Calculated properties

With r2SCAN, we obtain for Sc5CN4 [I4/m] an RMS Fermi velocity v_F,rms of 4.16 10⁵ m/s, an unscreened plasma frequency along a of 2.71 eV, a plasma frequency along the b axis of 2.71 eV and a plasma frequency for light polarized along c of 4.32 eV.
Calculations on MoCu3Ga3 [R-3m] with r2SCAN yield an RMS Fermi velocity v_F,rms of 2.76 10⁵ m/s, an unscreened plasma frequency along a of 2.05 eV, a plasma frequency along the b axis of 2.05 eV and a plasma frequency for light polarized along c of 2.88 eV.